Calculated properties

* densified amorphous SiO₂ network, one Cl2 molecule, at one cell's lowest site, centred 2.48 Å from the nearest atom of the undisturbed glass, closest contact Cl to O 2.78 Å, at rest: r2SCAN+rVV10 (remark: the glass is a bond-switching model; for the intact gas, which may also react with the glass) harmonic wavenumber ν̃ of the highest-frequency guest mode in a rigid glass matrix 540 1/cm, harmonic vibrational frequency of the guest's 2nd highest mode with the glass atoms frozen 210 1/cm, 3rd highest harmonic frequency from the guest-only partial Hessian 170 1/cm, 4th largest harmonic wavenumber of the guest species with the host immobilized 140 1/cm, 5th largest harmonic wavenumber of the guest species with the host immobilized 110 1/cm, 6th largest harmonic wavenumber of the guest species with the host immobilized 90 1/cm